Formula & Symmetry & Method & Remark & E_f [eV atom⁻¹] \\
\hline
Au₆CdPd & I4/mmm & HSE06 & - & -0.16 \\
Ba₃Fe₂O₉Pb & P3̄m1 & mBEEF & not the ground state; doubtful: it includes the strain energy of another functional's geometry & -2.05 \\
Al₄Cl₄SSe₃ & P3m1 & PET-OMAD-S+D3(BJ) (machine-learned potential) & - & -1.17 \\
GeSb₂Sc₂Te₇ & P3̄m1 & rVV10 & - & -0.53 \\
Nb₃Ti₅ & P4/mmm & r²SCAN+D3(BJ)-ATM & - & 0.09 \\
Ge₄La₂Mn₂NiPd & C222 & MACE-MPA-0 (machine-learned potential) & - & -0.65 \\
BaPdF6 & Fm-3m & SevenNet-l3i5 (machine-learned potential) & - & -2.28 \\
AsS₃Y₄ & I4/mmm & PBEsol & - & -2.03 \\